Computed values

## orthorhombic TiGeO4 (space group Cmmm, #65), -1.6% biaxial strain in the (001) plane
PBE results
lowest optical phonon at the zone centre (negative if imaginary): 89.99 cm⁻¹

## orthorhombic ZnSiN2 (space group Pna21), +2.4% biaxial strain in the (010) plane, other dimensions held
PBEsol results
energy relative to the unstrained cell: 17.43 meV/atom
mean in-plane stress, positive in tension: 10.96 GPa

## orthorhombic K2PO3F (space group Pnma, #62), +1.2% uniaxial strain along [100]
r2SCAN results
calculated smallest direct gap: 5.314 eV

## Cu2AlGaO4 (space group P-3m1), -3% biaxial strain in the (0001) plane, other dimensions held
TPSS results
remark: doubtful
hole mass (harmonic mean over directions): 1.881 m_e

## KLaF4 (space group P-6m2), on the lattice of AgLaF4
PBEsol results
mean distance to the nearest neighbour: 2.364 Å
mean distance from the K site to its 3 nearest neighbours: 2.352 Å

## MgPbSSe (space group R3m)
PET-MAD-S 1.6 (machine-learned potential) results
shear modulus (Hill average): 32.87 GPa
Young's modulus (Hill average): 83.01 GPa
elastic constant C11: 96.06 GPa
elastic constant C12: 36.30 GPa
elastic constant C13: 39.15 GPa
elastic constant C33: 103.8 GPa

## Rb2Ag8Te3Se3 (space group Pmm2)
PBEsol results
density of states within about 0.4 eV of the Fermi level: 0.350 states/eV per atom

## PbSn (space group R-3m), +3% biaxial strain in the (10-10) plane
r2SCAN results
lowest optical phonon at the zone centre (negative if imaginary): 14.74 cm⁻¹